{"compound": "trigonal RbY21Ni14Si14Cl14", "space_group": "P-3", "method": "r²SCAN+rVV10", "net magnetization [μ_B/atom]": 0.00}